- vitreous La₂O₃, reaction La-O + H2 → La-H + H-O of one molecule with one La-O bond, for one 2.31 Å bond chosen as representative, with 5 O around the La under attack and 4 La around the leaving O, at 98°, 103° and 124° to the bond: rev-vdW-DF2 on r2SCAN+rVV10 geometries (remark: barely checked against measurements; a learned potential made the glass; other bonds change too; probably about 0.2 eV too low, to judge by coupled cluster on molecules; the search is unsure in glasses with a metal; the attacked bond doesn't fully break) barrier height ΔE‡ relative to the infinitely separated molecule and glass 0.85 eV, activation energy relative to the molecule's lowest-energy state next to the bond 0.22 eV
- hydroxylated wurtzite ZnO(0001), with 5.6 bridging OH per nm², reaction O-H* + SiH(NMe2)3 → O-SiH(NMe2)2* + HNMe2 (first ligand exchange), 1.08 nm² cell: RPBE//r2SCAN+rVV10 (remark: r2SCAN+rVV10 missed its lab check on barriers; a higher saddle may lie on the way; the polar slab has an unscreened field) transition-state energy relative to the separated reactants 1.26 eV, backward barrier, largest climb from a minimum to a saddle 0.76 eV
- vitreous GeS₂, reaction Ge-S + H2 → Ge-H + H-S of one molecule with one Ge-S bond, averaged over 3 representative bonds: r2SCAN+rVV10 (remark: barely checked against measurements; a learned potential made the glass; probably about 0.2 eV too low, to judge by coupled cluster on molecules) barrier height ΔE‡ relative to the infinitely separated molecule and glass 2.03 eV, activation energy relative to the molecule's lowest-energy state next to the bond 2.00 eV
- organosilicate glass (SiCOH) with CH3/Si = 1 (Si₂₂C₂₂O₃₃H₆₆ model), reaction Si-CH3 + HBr → Si-Br + CH4 of one molecule with one Si-CH3 bond, one bond chosen as typical, d = 1.84 Å, attacked Si: O 1.63/1.63/1.63 Å, C 1.84 Å, leaving C: 3 H + 1 Si, at 111/111/111° to the bond: r2SCAN+rVV10 (remark: barely checked against measurements; the glass is a bond-switching model; probably about 0.2 eV too low, to judge by coupled cluster on molecules) barrier height ΔE‡ relative to the infinitely separated molecule and glass 1.58 eV, activation energy relative to the molecule's lowest-energy state next to the bond 1.72 eV
- borophosphosilicate glass (BPSG) with 3 B and 2 P atoms per 14 Si atoms (Si₂₈B₆P₄O₇₅ cell), reaction Si-O + HCl → Si-Cl + H-O of one molecule with one Si-O bond, lowest-lying among such bonds considered: rev-vdW-DF2 on r2SCAN+rVV10 geometries (remark: barely checked against measurements; the glass is a bond-switching model; probably about 0.2 eV too low, to judge by coupled cluster on molecules; a higher saddle may lie on the way) barrier height ΔE‡ relative to the infinitely separated molecule and glass 0.71 eV
- vitreous La₂Si₂O₇, reaction La-O + H2 → La-H + H-O of one molecule with one La-O bond, one typical reaction site, bond length 2.43 Å, first shell of the attacked La: 8 O, of the leaving O: 1 Si and 2 La at 108° and 157° to the bond: r2SCAN on r2SCAN+rVV10 geometries (remark: barely checked against measurements; a learned potential made the glass; other bonds change too; probably about 0.2 eV too low, to judge by coupled cluster on molecules; the search is unsure in glasses with a metal; the attacked bond doesn't fully break) barrier height ΔE‡ relative to the infinitely separated molecule and glass 1.84 eV
- vitreous CaMgSi₂O₆, reaction Ca-O + H2 → Ca-H + H-O of one molecule with one Ca-O bond, at one 2.24 Å bond picked for a low transition state, with the attacked Ca bonded to 5 O, and the leaving O to 1 Si, 1 Mg and 1 Ca at angles of 99° and 107° to the bond: PBE0-D3(BJ) on r2SCAN+rVV10 geometries (remark: barely checked against measurements; a learned potential made the glass; other bonds change too; probably about 0.2 eV too low, to judge by coupled cluster on molecules; the search is unsure in glasses with a metal; the attacked bond doesn't fully break) barrier height ΔE‡ relative to the infinitely separated molecule and glass 1.06 eV, activation energy relative to the molecule's lowest-energy state next to the bond 1.04 eV
- GaN(10-10), with one NH2 on each top Ga and one H on each top N, etch step *NH + HBr(g) → Br (held as an anion, near the surface but with no covalent bond to it) + *NH-H (HBr splitting its H-Br bond), 0.99 nm² cell: HSE06-D3(BJ)//r2SCAN+rVV10 (remark: not checked against measurements; a barrierless path may exist; a higher saddle may lie on the way; a lower path may exist; the saddle covers only a later part of the step; the saddle may be that of another motion) transition-state energy relative to the separated reactants 0.54 eV, overall reaction barrier, taken as the greatest climb from any state to one after it 2.25 eV
- SiO₂ (amorphous, Si:OH = 6:1, model formula Si₃₆O₇₅H₆), reaction Si-O + H2S → Si-SH + H-O of one molecule with one Si-O bond, for one 1.63 Å Si–O bond chosen for its low-energy transition state, attacked Si coordinated by 4 O, leaving O by 2 Si, Si–O–Si angle 136°: r2SCAN on r2SCAN+rVV10 geometries (remark: barely checked against measurements; the glass is a bond-switching model; probably about 0.2 eV too low, to judge by coupled cluster on molecules) barrier height ΔE‡ relative to the infinitely separated molecule and glass 1.26 eV, activation energy relative to the molecule's lowest-energy state next to the bond 1.37 eV
- amorphous Si₄₀C₄₄H₆₀ (SiC:H, [H] = 42 at.%), reaction Si-C + HBr → Si-Br + H-C of one molecule with one Si-C bond, one reaction site selected for a low transition state, bond length 1.9 Å, 4 C on the attacked Si, 4 Si on the leaving C, angles to that bond at C of 84°, 104° and 136°: rev-vdW-DF2 on r2SCAN+rVV10 geometries (remark: barely checked against measurements; the glass is a bond-switching model; probably about 0.2 eV too low, to judge by coupled cluster on molecules; the highest of 2 saddles) barrier height ΔE‡ relative to the infinitely separated molecule and glass 0.48 eV
- hydrogenated amorphous silicon, with 10% H (modelled as H12Si108), reaction Si-Si + HBr → Si-Br + H-Si of one molecule with one Si-Si bond, lowest found in a search over such bonds: rev-vdW-DF2 on r2SCAN+rVV10 geometries (remark: barely checked against measurements; a learned potential made the glass; some cells of the glass have a lower form; probably about 0.2 eV too low, to judge by coupled cluster on molecules; the molecule may have easier ways to react; the attacked bond doesn't fully break) barrier height ΔE‡ relative to the infinitely separated molecule and glass -0.25 eV
- BSG dielectric containing four boron atoms per 15 silicon atoms (represented by Si₃₀B₈O₇₂), reaction B-O + HCl → B-Cl + H-O of one molecule with one B-O bond, for one 1.36 Å bond taken as typical, with O (linking 1 B and 1 Si at 143°) displaced from the attacked B (3-fold coordinated by O): r2SCAN+rVV10 (remark: barely checked against measurements; the glass is a bond-switching model; probably about 0.2 eV too low, to judge by coupled cluster on molecules; the highest of 2 saddles) barrier height ΔE‡ relative to the infinitely separated molecule and glass 0.94 eV, activation energy relative to the molecule's lowest-energy state next to the bond 1.07 eV